First-principles data

## monoclinic HfO2(-111) hydroxylated to 2.3 bridged and 2.3 terminal OH groups/nm², surface Hf atom (bonded to 6 O, and to N of the adsorbate; 1.6 Å below the adsorbate-free surface's top heavy atom) beside the adsorbed product of the step O-Ta(NMe2)4* + H2O → O-Ta(NMe2)3(OH)* + HNMe2 (earlier: Ta(NMe2)5 binds at O-H and loses NMe2 as HNMe2), surface coverage 0.76 nm⁻²
HSE06 ΔSCF on r²SCAN+rVV10 geometries results
remark: its lab check passed, but had no case like this; its calibration, in a metal, may not carry over; the product may have lower forms; less sure for a transition metal in a compound
Hf 4f7/2 BE (vs. E_vac of the adsorbate-free surface, one-point calibration to experiment): 21.22 eV